DFT-HSE06 predicts that O3 Sc1 Y1 (R3, No. 146) has a lattice parameter along the a axis of 5.647 angstrom and a c-axis length of 14.73 angstrom.
r²SCAN+SOC gives a (110)-oriented surface of Al1 Ir2 W1 (P4/mmm, No. 123) (4.0 Å thick film) a work function Φ of 4.90 eV.
SG4 gives substitutional Se on the P site (site 3 of 4) in Al5 As3 Ga2 P4 (R3m, No. 160) (on 1 of 16 sublattice sites) a substitutional energy of 0.43 eV.
DFT-PBEsol predicts that La1 Po1 (Fm-3m, No. 225) has an average DOS within approximately ±0.4 eV of the Fermi level of 0.765 states/eV per atom.
DFT (LDA) predicts that Cu substituting for Zn (3-fold site) in Y2Zn5Si (P21/m) (1 in 20) (remark: doubtful: it includes the strain energy of another functional's geometry) has a substitutional energy of 0.20 eV.
DFT (LDA) gives CaCoS2O8 (C2/m) a calculated gap between the highest occupied and lowest unoccupied levels of 0.064 eV.
PBEsol+DMFT gives a (10-10)-oriented surface of Al1 Cr2 (P-3m1, No. 164) (3.5 Å thick film) a maximum long-time d-shell magnetic moment in the paramagnetic phase of 0.306 μB, a largest instantaneous d-electron local moment of 2.019 μB and a quasiparticle mass enhancement 1/Z of 1.331.
MS1 predicts that a neutral Se vacancy (site 1 of 2) in a sheet of HBiSe2O6 (30-atom cell) (remark: doubtful) has a VBM depth below vacuum of 5.81 eV.